Computed values

Q: What does transition-state theory on rev-vdW-DF2//r²SCAN+rVV10 give for the reaction [C6H6N]* + Ru(EtCp)2 → EtCp* + [C6H6N]Ru(EtCp) (Ru(EtCp)2 = bis(ethylcyclopentadienyl)ruthenium) at a full inhibitor layer of aniline (bound by aniline → C6H6N* + ½ H2; 5.4 per nm²), less one molecule per cell, on bare Cu(111) (1.48 nm² cell, gas at 10 Pa) (remark: not checked against measurements; a higher saddle may lie on the way; a surface atom is drawn up, over an unknown barrier; an inhibitor lifts off the surface, over an unknown barrier; from a constrained structure, not a true saddle; the products lie above the transition state; with estimated vibrations)?
A: The log10 of the net rate per site in s⁻¹, ignoring competing reactions (150 °C) is -40.0, the log10 of the net rate per site in s⁻¹, ignoring competing reactions (250 °C) is -31.8 and the log10 of the net rate per site in s⁻¹, ignoring competing reactions (350 °C) is -26.3.

Q: What does transition-state theory on optB88-vdW//r²SCAN+rVV10 give for the reaction O-H* + HfCp(NMe2)3 → O-Hf(NMe2)3* + CpH (HfCp(NMe2)3 = (cyclopentadienyl)tris(dimethylamido)hafnium) on ($\bar{1}$11) facet of monoclinic HfO$_2$ bearing 2.3 terminal and 2.3 bridging hydroxyl (OH) groups per square nanometer (1.31 nm² periodic slab, gas held at 10 Pa) (remark: r2SCAN+rVV10 missed its lab check on sticking probabilities; a lower path may exist; with estimated vibrations)?
A: The log10 of the net rate per site in s⁻¹, ignoring competing reactions (150 °C) is 0.8, the log10 of the net rate per site in s⁻¹, ignoring competing reactions (250 °C) is -0.2, the log10 of the net rate per site in s⁻¹, ignoring competing reactions (350 °C) is -0.8 and the log10 of the net rate per site in s⁻¹, ignoring competing reactions (450 °C) is -1.3.

Task: estimate the transition-state theory on ωB97M-V//r²SCAN+rVV10 result for the reaction O-H* + Ir(MeCp)(chd) → O-Ir(chd)* + MeCpH (Ir(MeCp)(chd) = (1,3-cyclohexadiene)(methylcyclopentadienyl)iridium) at a full inhibitor layer of (dimethylamino)trimethylsilane (bound by SiMe3(NMe2) + H* → SiC3H9* + C2H7N; 2.8 per nm²) on OH-terminated amorphous SiO$_2$ (4.1 OH nm⁻²) (1.45 nm² periodic slab, gas held at 10 Pa) (remark: not checked against measurements; from a constrained structure, not a true saddle; one patch of a glass that a learned potential made; the final products' energy is unknown; the slab has a lower form; with estimated vibrations).
Answer: log10 of the net rate per site in s⁻¹, ignoring competing reactions (150 °C) -39.6, log10 of the net rate per site in s⁻¹, ignoring competing reactions (250 °C) -32.2 and log10 of the net rate per site in s⁻¹, ignoring competing reactions (350 °C) -27.2

Task: estimate the transition-state theory on rev-vdW-DF2//r²SCAN+rVV10 result for the reaction HfCl4 → HfCl3* + Cl* at a full inhibitor layer of (3-aminopropyl)triethoxysilane (bound by APTES → SiC7H18NO2* + C2H5O*; 1.3 per nm²) on bare W(110) (1.48 nm² cell, gas at 10 Pa) (remark: not checked against measurements; from a constrained structure, not a true saddle; the inhibitors move aside, over an unknown barrier; the product can fall back, so it assumes a further step that takes 1 s; the reference layer relaxed to a lower form; the top may be a constrained point on the way into the layer; with estimated vibrations).
Answer: log10 of the net rate per site in s⁻¹, ignoring competing reactions (150 °C) -4.1, log10 of the net rate per site in s⁻¹, ignoring competing reactions (250 °C) -3.6 and log10 of the net rate per site in s⁻¹, ignoring competing reactions (350 °C) -4.6

Task: estimate the transition-state theory on r²SCAN+rVV10 result for the reaction [C6H6N]* + MoO2Cl2 → Cl* + [C6H6N]MoO2Cl at a full inhibitor layer of aniline (bound by aniline → C6H6N* + ½ H2; 3.9 per nm²), less one molecule per cell, on Mo(110), with half a layer of O in threefold hollows (2×1) (1.82 nm² cell, gas at 10 Pa) (remark: not checked against measurements; a lower path may exist; from a constrained structure, not a true saddle; the top may be a constrained point on the way into the layer; with estimated vibrations).
Answer: log10 of the net rate per site in s⁻¹, ignoring competing reactions (250 °C) -5.4, log10 of the net rate per site in s⁻¹, ignoring competing reactions (400 °C) -1.0 and log10 of the net rate per site in s⁻¹, ignoring competing reactions (550 °C) 0.5

Q: What does transition-state theory on optB88-vdW//r²SCAN+rVV10 give for the reaction [C2H3O2]* + Mo(CO)6 → [C2H3O2]Mo(CO)5* + CO at a full inhibitor layer of acetic acid (bound by AcOH → C2H3O2* + ½ H2; 5.6 per nm²) on clean TiN(100) (1.78 nm² periodic slab, gas held at 10 Pa) (remark: not checked against measurements; other bonds change too; with estimated vibrations)?
A: The log10 of the net rate per site in s⁻¹, ignoring competing reactions (150 °C) is -22.6, the log10 of the net rate per site in s⁻¹, ignoring competing reactions (250 °C) is -18.6 and the log10 of the net rate per site in s⁻¹, ignoring competing reactions (350 °C) is -15.9.

Task: estimate the transition-state theory on rev-vdW-DF2//r²SCAN+rVV10 result for the reaction Ru(tmm)(CO)3 → Ru(tmm)(CO)2* + CO* (Ru(tmm)(CO)3 = tricarbonyl(trimethylenemethane)ruthenium) at a full inhibitor layer of benzoic acid (bound by PhCOOH → C7H5O2* + ½ H2; 1.9 per nm²), less one molecule per cell, on bare Ru(0001) (1.57 nm² cell, gas at 10 Pa) (remark: not checked against measurements; from a constrained structure, not a true saddle; the product can fall back, so it assumes a further step that takes 1 s; with estimated vibrations).
Answer: log10 of the net rate per site in s⁻¹, ignoring competing reactions (150 °C) 2.4, log10 of the net rate per site in s⁻¹, ignoring competing reactions (250 °C) 2.0 and log10 of the net rate per site in s⁻¹, ignoring competing reactions (350 °C) 1.7

Q: What does transition-state theory on rev-vdW-DF2//r²SCAN+rVV10 give for the reaction [C6H5N]H* + Ru(EtCp)2 → [C6H5N]Ru(EtCp)* + EtCpH (Ru(EtCp)2 = bis(ethylcyclopentadienyl)ruthenium) at a full inhibitor layer of aniline (bound by aniline + OH* → C6H6N* + H2O; 3.8 per nm²), less one molecule per cell, on disordered RuO2 layer on Ru(0001), with 3.8 OH per nm² (a model of ruthenium's native oxide) (1.57 nm² cell, gas at 10 Pa) (remark: not checked against measurements; its electronic state is in doubt; one patch of a glass that a learned potential made; with estimated vibrations)?
A: The log10 of the net rate per site in s⁻¹, ignoring competing reactions (150 °C) is -27.2, the log10 of the net rate per site in s⁻¹, ignoring competing reactions (250 °C) is -22.2 and the log10 of the net rate per site in s⁻¹, ignoring competing reactions (350 °C) is -18.7.

Q: What does transition-state theory on r²SCAN+rVV10 give for the reaction O-H* + SiMe2(NMe2)2 → O-SiMe2(NMe2)* + HNMe2 (SiMe2(NMe2)2 = bis(dimethylamino)dimethylsilane) on wurtzite CoO(0001) with 5.7 bridging OH per nm² (a model of native cobalt oxide) (1.40 nm² periodic slab, gas held at 10 Pa) (remark: this method missed its lab check on sticking probabilities; a lower path may exist; includes a rearrangement of the surface; with estimated vibrations)?
A: The log10 of the net rate per site in s⁻¹, ignoring competing reactions (150 °C) is -4.3, the log10 of the net rate per site in s⁻¹, ignoring competing reactions (250 °C) is -4.1, the log10 of the net rate per site in s⁻¹, ignoring competing reactions (350 °C) is -3.9 and the log10 of the net rate per site in s⁻¹, ignoring competing reactions (450 °C) is -3.7.

Task: estimate the transition-state theory on rev-vdW-DF2//r²SCAN+rVV10 result for the reaction Ru(PhEt)* + H2 → RuH(PhEt·H)* on amorphous Si3N4 with 4.3 NH2 and 4.3 NH per nm², carrying the product of Ru(PhEt)(Et-chd) → Ru(PhEt)* + Et-chd (1.16 nm² periodic slab, gas held at 10 Pa) (remark: not checked against measurements; a lower path may exist; a spin crossing wasn't calculated; includes a rearrangement of the surface; its edge-sharing tetrahedra may be unusually reactive; its electronic state is in doubt; one patch of a glass that a learned potential made; the path runs on past a lower product; the precursor's own reaction is doubtful; the product can fall back, so it assumes a further step that takes 1 s; the reference surface relaxed to a lower form; the slab has a lower form; the surface rearranged as it relaxed).
Answer: log10 of the net rate per site in s⁻¹, ignoring competing reactions (150 °C) -8.3, log10 of the net rate per site in s⁻¹, ignoring competing reactions (250 °C) -6.7, log10 of the net rate per site in s⁻¹, ignoring competing reactions (350 °C) -5.6 and log10 of the net rate per site in s⁻¹, ignoring competing reactions (450 °C) -5.3

Task: estimate the transition-state theory on HSE06-D3(BJ)//r²SCAN+rVV10 result for the reaction O-[C5H10F3Si]* + MoO2Cl2 → O-MoOCl2(O[C5H10F3Si])* at a full inhibitor layer of (dimethylamino)dimethyl(3,3,3-trifluoropropyl)silane (bound by SiMe2(C2H4CF3)(NMe2) + H* → SiC5H10F3* + C2H7N; 1.8 per nm²) on OH-terminated amorphous Al$_2$O$_3$ (7.2 OH nm⁻²) (1.11 nm² periodic slab, gas held at 10 Pa) (remark: not checked against measurements; one patch of a glass that a learned potential made; the product can fall back, so it assumes a further step that takes 1 s; the slab has a lower form; with estimated vibrations).
Answer: log10 of the net rate per site in s⁻¹, ignoring competing reactions (250 °C) -9.3, log10 of the net rate per site in s⁻¹, ignoring competing reactions (400 °C) -9.6 and log10 of the net rate per site in s⁻¹, ignoring competing reactions (550 °C) -10.6

Task: estimate the transition-state theory on r²SCAN+rVV10 result for the reaction Hf(NEtMe)4 → Hf(NEtMe)3* + NEtMe* (Hf(NEtMe)4 = tetrakis(ethylmethylamido)hafnium) on bare cubic TaN(100), distorted (1.54 nm² cell, gas at 10 Pa) (remark: this method missed its lab check on sticking probabilities; a structure isn't fully relaxed; an approximate top, which may be no true saddle; the ideal slab's distortion is peculiar to this cell).
Answer: log10 of the net rate per site in s⁻¹, ignoring competing reactions (150 °C) 4.1, log10 of the net rate per site in s⁻¹, ignoring competing reactions (250 °C) 4.0, log10 of the net rate per site in s⁻¹, ignoring competing reactions (350 °C) 3.9 and log10 of the net rate per site in s⁻¹, ignoring competing reactions (450 °C) 3.8

Q: What does transition-state theory on optB88-vdW//r²SCAN+rVV10 give for the reaction C4H7O* → C3H7* + CO* at a full inhibitor layer of butanal (bound by butanal → C4H7O* + ½ H2; 6.1 per nm²) on bare Co(0001) (1.47 nm² cell) (remark: r2SCAN+rVV10 missed its lab check on layers' densities and losses; the product can fall back, so it assumes a further step that takes 1 s; the products may lie far above their lowest places; with estimated vibrations)?
A: The log10 of the net rate per site in s⁻¹, ignoring competing reactions (150 °C) is -4.0, the log10 of the net rate per site in s⁻¹, ignoring competing reactions (250 °C) is -3.3, the log10 of the net rate per site in s⁻¹, ignoring competing reactions (350 °C) is -2.7 and the log10 of the net rate per site in s⁻¹, ignoring competing reactions (450 °C) is -2.4.

Task: estimate the transition-state theory on r²SCAN+rVV10 result for the reaction SnCl4 → SnCl3* + Cl* (opening one of the surface's Si-Si bonds) on 2×1-reconstructed Si(100) with both atoms of each dimer terminated by one Cl apiece (1.18 nm² periodic slab, gas held at 10 Pa) (remark: this method missed its lab check on sticking probabilities; an approximate top, which may be no true saddle; its electronic state is in doubt; the product can fall back, so it assumes a further step that takes 1 s; with estimated vibrations).
Answer: log10 of the net rate per site in s⁻¹, ignoring competing reactions (150 °C) -27.5, log10 of the net rate per site in s⁻¹, ignoring competing reactions (250 °C) -24.7, log10 of the net rate per site in s⁻¹, ignoring competing reactions (350 °C) -22.8 and log10 of the net rate per site in s⁻¹, ignoring competing reactions (450 °C) -21.3